Simulation summary

Dy2Mo3Si4 in P21/c, (100) surface, ending in Si over Dy by DFT-r2SCAN => surface energy γ 1.67 J/m²
rock-salt lead monosulfide, Tl incorporated on the Pb sublattice by r2SCAN+rVV10 with HSE06 band edges => trap level E_t − E_v (0/−) 0.00 eV, trap depth E_c − E_t (0/−) 0.80 eV